DFT results

Crystal & Space group & Case & Method & Shortest Mn–Te separation, defect charge 0 [Å] & Mn dopant offset from the lattice site at q = 0 [Å] \\
\hline
zinc-blende CdTe & F-43m & Mn on Cd's site & r2SCAN+rVV10 & 2.74 & 0.05 \\